formula & system & functional & remark & result \\
\hline
clean Si(001)-2×1 with +3.0% in-plane biaxial strain & reaction Ge2H6(g) → GeH3* + GeH3* (dissociative adsorption; the two halves go to facing atoms of two dimer rows) at whichever two nearby dimer atoms give the lowest path (bare Si and bare Si), surface supercell of 2.51 nm² & rev-vdW-DF2//r2SCAN+rVV10 & r2SCAN+rVV10 missed its lab check on barriers; the path was followed in a higher electronic state & activation barrier (from the adsorbed state) 0.56 eV; transition-state energy (relative to the separated reactants) -0.12 eV; reverse barrier 1.99 eV; overall barrier (largest rise from any state to a later one) 0.56 eV \\
amorphous SiO2 with 4.1 OH/nm² & reaction O-H* + hexyne → O-(hexyne·H)* (hexyne = 3-hexyne), supercell area of 1.45 nm² & rev-vdW-DF2//r2SCAN+rVV10 & r2SCAN+rVV10 missed its lab check on barriers; one patch of a glass that a learned potential made; the slab has a lower form & activation barrier (from the adsorbed state) 1.46 eV; transition-state energy (relative to the separated reactants) 0.64 eV \\